DFT results

Task: estimate the LAK result for tetragonal TaNi<sub>2</sub>Cu in I4/mmm.
Answer: D(E) averaged from about 0.2 eV below to about 0.2 eV above E<sub>F</sub> 0.741 states/eV per atom and ⟨v<sub>F</sub>⟩ 1.685 10⁵ m/s

Task: estimate the DFT (PBEsol) result for tetragonal PdNiGe in P4/nmm (biaxially strained by +1.5% in the (110) plane, cell otherwise fixed).
Answer: D(E) averaged from about 0.2 eV below to about 0.2 eV above E<sub>F</sub> 0.183 states/eV per atom, E<sub>strained</sub> − E<sub>unstrained</sub> 7.892 meV atom⁻¹ and avg. in-plane stress (+ = tension) 6.056 GPa

Q: What does HISS+SOC give for tetragonal MgCu<sub>2</sub>B<sub>2</sub> in I4/mmm?
A: The D(E) averaged from about 0.2 eV below to about 0.2 eV above E<sub>F</sub> is 0.193 states/eV per atom.

Task: estimate the WC result for monoclinic WMoGe<sub>4</sub> in C2/m.
Answer: D(E) averaged from about 0.2 eV below to about 0.2 eV above E<sub>F</sub> 0.256 states/eV per atom

Q: What does DFT (PBEsol) give for monoclinic Pd<sub>3</sub>PtGe<sub>4</sub> in Pm?
A: The D(E) averaged from about 0.2 eV below to about 0.2 eV above E<sub>F</sub> is 0.259 states/eV per atom, the Hill-averaged shear modulus G<sub>H</sub> is 57.78 GPa, the E<sub>VRH</sub> is 153.6 GPa, the ν<sub>H</sub> is 0.329, the v<sub>L</sub> (polycrystal) is 4.651 km s⁻¹ and the shear sound speed (polycrystalline) is 2.346 km s⁻¹.

Task: estimate the HSE06 hybrid DFT result for tetragonal CaAuZn<sub>2</sub>Ge in I4mm.
Answer: D(E) averaged from about 0.2 eV below to about 0.2 eV above E<sub>F</sub> 0.276 states/eV per atom, Hill-averaged shear modulus G<sub>H</sub> 29.19 GPa, E<sub>VRH</sub> 77.12 GPa, second-order elastic constant C<sub>11</sub> 124.8 GPa, second-order elastic constant C<sub>12</sub> 20.38 GPa and second-order elastic constant C<sub>13</sub> 60.77 GPa

Q: What does HSE03 give for orthorhombic In<sub>4</sub>BSb<sub>5</sub> in Imm2 (+0.5% (001) biaxial strain)?
A: The D(E) averaged from about 0.2 eV below to about 0.2 eV above E<sub>F</sub> is 0.017 states/eV per atom, the E<sub>strained</sub> − E<sub>unstrained</sub> is 0.364 meV atom⁻¹ and the avg. in-plane stress (+ = tension) is 0.373 GPa.

Task: estimate the DFT (PBEsol) result for CuZnIn in F-43m (on the lattice of PtZnIn).
Answer: D(E) averaged from about 0.2 eV below to about 0.2 eV above E<sub>F</sub> 0.352 states/eV per atom, ⟨v<sub>F</sub>⟩ 12.17 10⁵ m/s, polarization-averaged intraband plasma energy 8.544 eV and bulk resistivity × MFP, directional mean 8.471 10⁻¹⁶ Ω m²

Q: What does MS2 give for trigonal SnPbSi in P3m1?
A: The D(E) averaged from about 0.2 eV below to about 0.2 eV above E<sub>F</sub> is 0.136 states/eV per atom.

Q: What does DFT (PBEsol) give for Hf3NbC2N2 in P-6m2 (on the lattice of Hf3ZrC2N2)?
A: The D(E) averaged from about 0.2 eV below to about 0.2 eV above E<sub>F</sub> is 0.246 states/eV per atom.

Task: estimate the optB86b-vdW result for CrB-type NbB ([001], [010] shear strain component = +4.5%).
Answer: D(E) averaged from about 0.2 eV below to about 0.2 eV above E<sub>F</sub> 0.241 states/eV per atom, ⟨v<sub>F</sub>⟩ 5.853 10⁵ m/s, E<sub>strained</sub> − E<sub>unstrained</sub> 13.84 meV atom⁻¹ and shearing stress 8.598 GPa

Q: What does optB88-vdW give for orthorhombic Si in Cmcm?
A: The D(E) averaged from about 0.2 eV below to about 0.2 eV above E<sub>F</sub> is 0.393 states/eV per atom and the ⟨v<sub>F</sub>⟩ is 14.41 10⁵ m/s.

Task: estimate the vdW-DF3-opt2 result for tetragonal Ti<sub>2</sub>PdSb<sub>3</sub> in P-4m2 (fixed Hf<sub>2</sub>PdSb<sub>3</sub> cell).
Answer: D(E) averaged from about 0.2 eV below to about 0.2 eV above E<sub>F</sub> 0.770 states/eV per atom

Q: What does DFT (PBEsol) give for VIrO4 in Cmmm?
A: The D(E) averaged from about 0.2 eV below to about 0.2 eV above E<sub>F</sub> is 0.576 states/eV per atom, the electron spin polarization in an energy window around E<sub>F</sub> is 45.63 %, the Hill-averaged shear modulus G<sub>H</sub> is 92.19 GPa, the E<sub>VRH</sub> is 248.8 GPa, the largest on-site spin moment is 0.575 μB and the ν<sub>H</sub> is 0.349.

Q: What does optB86b-vdW give for tetragonal YPt<sub>3</sub>P in P4mm?
A: The D(E) averaged from about 0.2 eV below to about 0.2 eV above E<sub>F</sub> is 0.473 states/eV per atom.

Task: estimate the WC result for hexagonal BaSr in P6<sub>3</sub>/mmc.
Answer: D(E) averaged from about 0.2 eV below to about 0.2 eV above E<sub>F</sub> 1.331 states/eV per atom